Formula	Method	Remark	Base-10 logarithm of the desorption rate constant in s⁻¹ at 200 °C	Base-10 logarithm of the desorption rate constant in s⁻¹ at 300 °C	Base-10 logarithm of the desorption rate constant in s⁻¹ at 400 °C
SiCl3N(CH3)2 adsorbed on Si-terminated tetragonal MoSi2(112)	detailed balance with unit sticking on optB88-vdW//rev-vdW-DF2	the same calculation in rev-vdW-DF2 missed its lab check on binding energies	8.1	9.9	11.1
CH3CH(CH3)CHC(CH3)CH3 adsorbed on the Ru(10-11) surface	detailed balance with unit sticking on rev-vdW-DF2	this method missed its lab check on binding energies	2.6	5.5	7.4
HN(CH3)2 on Si-terminated HfSi(210) (b < c < a setting)	detailed balance with unit sticking on RPBE//rev-vdW-DF2	the same calculation in rev-vdW-DF2 missed its lab check on binding energies	9.4	10.7	11.5
BH2N(CH3)2 adsorbed on the Mo(321) surface	detailed balance with unit sticking on rev-vdW-DF2	this method missed its lab check on binding energies	-7.0	-2.7	0.3
N2 adsorbed on the (010) surface of ScSi with mixed Sc/Si termination (lattice parameters c < a < b)	detailed balance with unit sticking on r2SCAN+rVV10//rev-vdW-DF2	the same calculation in rev-vdW-DF2 missed its lab check on binding energies	8.6	9.8	10.7
HCl on Si-terminated TiSi(210) (b < c < a setting)	detailed balance with unit sticking on rev-vdW-DF2	this method missed its lab check on binding energies	9.9	10.6	11.1
CH3CCC(CH3)O adsorbed on Co/Si-terminated CoSi2(110)	detailed balance with unit sticking on RPBE//rev-vdW-DF2	the same calculation in rev-vdW-DF2 missed its lab check on binding energies	1.9	5.0	7.2
IrH(PF3)4 adsorbed on Al/Ir-terminated IrAl(110)	detailed balance with unit sticking on optB88-vdW//rev-vdW-DF2	the same calculation in rev-vdW-DF2 missed its lab check on binding energies	10.1	11.4	12.2